First-principles data

## SrRuGe3 (space group P63/mmc), (11-20) surface, 9.2 Å film
DFT (PBEsol) results
WF: 4.1 eV

## Ag1 Ca2 Ga1 N1(010) (space group P2_1/m), 5.4 Å film
r2SCAN+SOC results
WF: 2.9 eV

## Sb2Te3 (space group Fdd2), (100) surface, 9.9 Å film
r2SCAN meta-GGA results
WF: 4.5 eV
observed: Sb2Te3 (R-3m): work function = 4.45 eV (bulk material value)

## Ag1 Cu2 Ni1(11-20) (space group R3m), 5.3 Å film
HSE06 hybrid DFT results
remark: doubtful
WF: 4.1 eV